Simulation summary

ReCoGe [P63/mmc] was studied in HSE06, where its lowest optical phonon frequency at Γ (imaginary shown as negative) equals -29.63 1/cm.
Within r²SCAN, Pd2V [#71] (-0.8% uniaxial strain along [001]) is found to have a lowest optical phonon frequency at Γ (imaginary shown as negative) of 137.1 1/cm.